[BSE on r²SCAN] kesterite Cu2BeSnS4: linear dichroism of the Be K edge = 4.37 Mb, depth of the Be K edge's first peak under the conduction band by the Bethe-Salpeter equation = -1.4 eV
[BSE on r²SCAN] KZnBe3F9 (P-6c2): linear dichroism of the Be K edge = 9.49 Mb, depth of the Be K edge's first peak under the conduction band by the Bethe-Salpeter equation = 0.2 eV
[BSE on r²SCAN] Hg4BeSe5 (I-4): linear dichroism of the Be K edge = 1.30 Mb, depth of the Be K edge's first peak under the conduction band by the Bethe-Salpeter equation = -4.1 eV